{"compound": "self-trapped holes (a peroxide at charge +2) in amorphous In-Ga oxide (In:Ga = 1:1)", "system": "on atoms within a few Å of an O site at the top of the valence band, originally bonded to In at 2.04 Å, In at 2.10 Å, In at 2.11 Å, Fermi level at the conduction band minimum, against the perfect film", "method": "DD-PBE0", "remark": "a learned potential made the glass; not checked against measurements, and a related check on crystals missed; a single hole may be bound too weakly; one site in one model", "formation energy (charge +1) [eV]": 2.11}